DFT results

An O atom (in C9H21O3Ti; bonded to C and Ti; one of 2 alike) of the adsorbed product of the step O-H* + Ti(OiPr)4 → O-Ti(OiPr)3* + iPrOH on hydroxylated monoclinic HfO2(001), with 7.6 bridging OH per nm² (coverage 0.95 per nm²) was studied in r2SCAN on r2SCAN+rVV10 geometries (remark: the product may have lower forms), where its Bader charge of O (ground state) equals -1.15 e, its Bader charge of O (with the core hole, counting its charge) equals -0.71 e, its adsorbate's gain of Bader electrons with the core hole (which overstates the charge transfer) equals 0.21 and its range of the initial-state O 1s shifts over the like atoms (highest less lowest) equals 0.11 eV.
Within r2SCAN on r2SCAN+rVV10 geometries, a surface O atom (bonded to 5 La; 3.3 Å below the adsorbate-free surface's top heavy atom; one of 2 alike) beside reacted H2S (split into SH (on La) and H (on O)) on hexagonal La2O3(0001) hydroxylated to 10.0 OH groups/nm² (coverage 0.83 per nm²) (remark: one of several forms of this termination; the surface is metastable, as it has a lower form; other products may be lower) is found to have a Bader charge of O (ground state) of -1.40 e.
An In–Ga defect pair (In_Ga–Ga_i) in beta-gallium oxide (charge +3, on the Ga site with 4 O at 1.84 to 1.87 Å and the Ga site with 6 O at 1.94 to 2.07 Å) was studied in r2SCAN meta-GGA, where its Bader charge of O (one atom 1.2 Å from the defect's centre) equals -1.32 e, its Bader charge of Ga (one atom 1.3 Å from the defect's centre) equals 1.85 e, its Bader charge of Ga (one atom 2.1 Å from the defect's centre) equals 1.95 e, its Bader charge of O (one atom 2.1 Å from the defect's centre) equals -1.30 e, its Bader charge of O (one atom 2.3 Å from the defect's centre) equals -1.29 e and its Bader charge of O (mean over 2 atoms 2.4 Å from the defect's centre) equals -1.28 e.
Within r2SCAN on r2SCAN+rVV10 geometries, a surface O atom (bonded to Si, and to Sb of the adsorbate; accepting an H bond from O; 0.7 Å below the adsorbate-free surface's top heavy atom; one of 2 alike) beside the adsorbed product of the step O-H* + O-Sb(NMe2)2* → (O)2Sb(NMe2)* + HNMe2 (earlier: Sb(NMe2)3 binds at O-H and loses NMe2 as HNMe2) on am-SiO2 with a surface OH concentration of 4.1 per nm² (coverage 0.69 per nm²) (remark: one small patch, and a learned potential made the glass; the surface is metastable, as it has a lower form; the product may have lower forms) is found to have a Bader charge of O (ground state) of -1.49 e and a range of the initial-state O 1s shifts over the like atoms (highest less lowest) of 0.07 eV.
A C–H defect pair (C_O–H_i) in monoclinic zirconia (charge +3, on the O site with 3 Zr at 2.05 to 2.16 Å, atom: O with 1 C at 1.46 Å and 3 Zr at 2.17 to 2.30 Å, 1.5 Å from the defect) was studied in r2SCAN meta-GGA, where its Bader charge of O (ground state) equals -1.22 e and its change in the Bader charge of O (from the perfect crystal) equals 0.08 e.